DFT results

- orthorhombic ordered RhCd0.5Hg1.5 in No. 65: r²SCAN average DOS within approximately ±0.2 eV of the Fermi level 0.348 states/eV per atom
- Hg2Cd4SeTe5 in P3m1: GAM second-order elastic constant C44 10.57 GPa, Voigt-Reuss-Hill Poisson ratio ν_VRH 0.318, longitudinal acoustic velocity (polycrystalline average) 2.800 km/s, shear sound speed (polycrystalline) 1.445 km/s, Debye temperature from elastic constants 143.7 K
- omega-phase Ti, -0.75% uniaxial deformation along [0001]: PBEsol (remark: without LO-TO splitting) highest phonon wavenumber at q = 0 (without LO–TO splitting) 226 cm⁻¹
- rhombohedral Mg2TiGeSe6 in No. 146: LAK (remark: doubtful: it includes the strain energy of another functional's geometry) heat of formation -0.82 eV atom⁻¹
- orthorhombic zirconium vanadium oxide (ZrV2O4) in No. 74, same cell size and shape as TiV2O4: HSE06 lowest optical-branch frequency at the BZ center (negative for an imaginary mode) 109.6 cm⁻¹
- tetragonal intermetallic Pt2Ag in No. 139: r²SCAN average DOS within approximately ±0.2 eV of the Fermi level 1.105 states/eV per atom, mean Fermi speed 3.518 10⁵ m/s, direction-averaged Drude plasma frequency 6.024 eV, free-carrier plasma energy in the ab plane 6.722 eV, Drude ħω_p (c-axis component) 4.300 eV, ⟨ρλ⟩ (orientational average) 7.056 10⁻¹⁶ Ω m²
- trigonal sodium ruthenium fluoride (NaRuF6) in No. 149: PBEsol compression modulus 17 GPa
- tetragonal intermetallic Ti2Ag in No. 139, -1.5% uniaxial deformation along [001]: r²SCAN a-axis length 2.961 Å, lattice constant c 11.66 Å, mass per unit volume 6.612 g/cm^3, mean distance to the closest neighbouring atom 2.823 Å, shortest Ti–neighbor distance in the first coordination shell 2.788 Å, distance from titanium to the furthest atom in its first coordination sphere 2.961 Å; vs measured: unstrained Ti2Ag (MoSi2 type (C11b), I4/mmm): a = 2.96, c = 11.85 Å (converted to the accepted unit cell)
- rhombohedral Nb6C3N in No. 146: MACE-MPA-0 (machine-learned potential) heat of formation -0.67 eV atom⁻¹
- In2PAs in R3m: N12 volume 26.5 Å3/atom
- tetragonal intermetallic CoFe8 in No. 139: r²SCAN lowest optical-branch frequency at the BZ center (negative for an imaginary mode) 198.6 cm⁻¹
- tetragonal YSbOS2 in No. 129: rVV10 heat of formation -1.87 eV atom⁻¹
- tetragonal ordered Ga0.8Al0.2P in No. 82: PET-OMAD-S (machine-learned potential) Hill shear modulus 44.38 GPa, modulus of elasticity (Hill average) 112.2 GPa, second-order elastic constant C11 129.3 GPa, second-order elastic constant C12 49.17 GPa, second-order elastic constant C13 59.45 GPa, second-order elastic constant C33 119.3 GPa
- trigonal Mg3Zn3S4Te2 in No. 156: PBEsol (remark: without LO-TO splitting) highest phonon wavenumber at q = 0 (without LO–TO splitting) 391 cm⁻¹
- orthorhombic intermetallic ZrTa3Ga2 in No. 42: HSE06 average DOS within approximately ±0.2 eV of the Fermi level 0.408 states/eV per atom
- rhombohedral cobalt platinum fluoride (CoPtF6) in No. 148, biaxially strained by -0.8% in the (10-10) plane: HSE06 lattice constant c 13.52 Å, mass per unit volume 5.924 g/cm^3, mean distance to the closest neighbouring atom 1.945 Å, shortest Co–neighbor distance in the first coordination shell 2.030 Å, distance from cobalt to the furthest atom in its first coordination sphere 2.037 Å, lattice strain perpendicular to the (10-10) planes 0.680 %; vs measured: unstrained CoPtF6 (LiSbF6 type, R-3): a = 5, c = 13.82 Å (powder), density = 6.09 g/cm³ (powder)